When Mg2CoZn3 [R-3m] is calculated with PBEsol, the stiffness matrix element C33 is 203.7 GPa, the stiffness matrix element C44 is 60.04 GPa, the Hill-averaged Poisson ratio is 0.248, the polycrystalline longitudinal sound velocity is 5.512 km s⁻¹, the polycrystalline transverse sound velocity is 3.190 km s⁻¹ and the elastic-constant Debye temperature T_D is 430.4 K.
When ordered LiCl0.75Br0.25 [Pm-3m, no. 221] is calculated with r²SCAN, the lattice constant a is 5.215 Å, the calculated density is 2.506 g/cm³, the mean nearest-neighbor separation is 2.607 Å and the average bond length from Li to its 6 closest atoms is 2.607 Å.
When LaScPt2 [Amm2, no. 38] (cell parameters taken from LaYPt2) is calculated with PET-MAD-S 1.6 (machine-learned potential), the lowest zone-center optical phonon frequency (negative if imaginary) is 34.57 cm⁻¹.
We ran r²SCAN on Nb2MoAl [Ama2, no. 40] (cell parameters taken from W2MoAl) (remark: doubtful) and found that its electron-phonon mass enhancement parameter λ is 1.335 and its electron mean free path at 300 K is 1.231 nm.
When B2 RuAl [Pm-3m] is calculated with vdW-DF3-opt2, the electronic DOS in a window of about ±0.2 eV centered on the Fermi energy is 0.797 states/eV per atom and the avg. Fermi velocity v_F is 5.548 10⁵ m/s.
When MnRhPtAl [F-43m, no. 216] is calculated with r²SCAN, the lattice constant a is 6.084 Å, the calculated density is 11.20 g/cm³ and the mean nearest-neighbor separation is 2.635 Å.
When MoCo4Rh2Ga [P4/mmm] is calculated with r²SCAN, the V/N is 12 Å3/atom.
We ran PBEsol on BeCd3S2Se2 [R3m, no. 160] ((10-10) in-plane biaxial strain of -0.5%) and found that its E(ε) − E(0) is 0.340 meV per atom and its mean in-plane stress σ_∥ (positive = tensile) is -0.464 GPa.
We ran HSE06 on SrSn2S3 [I4/mmm] and found that its median optical transition energy E_med is 2.908 eV.
We ran AM05 on CaLaAuIn [F-43m, no. 216] and found that its heat of formation is -0.6 eV atom⁻¹.
We ran r2SCAN+D3(BJ) on Zr3S4Te2 [P3m1, no. 156] ((0001) in-plane biaxial strain of -2%) and found that its V/N is 25 Å3/atom.
When KCaI2Br [P1, no. 1] ((001) in-plane biaxial strain of +3%) is calculated with PBEsol (remark: without LO-TO splitting), the maximum zone-center phonon frequency (no LO-TO splitting) is 188 cm⁻¹.